Computed values

Within HSE06, the Sc_Al–C_N center in AlN is found to have an ε(0/3+) − Ev of 0.50 eV, an Ec − ε(0/3+) of 5.10 eV, an acceptor ionization energy (-/0) of 2.18 eV and an Ec − ε(-/0) of 3.42 eV. Mg on Ho's site in Li6Ho(BO3)3 [P21/c] was studied in r2SCAN with HSE06 band edges (remark: further charges may be stable; 4f levels left out), where its acceptor ionization energy (-/0) equals 1.85 eV and its Ec − ε(-/0) equals 4.74 eV.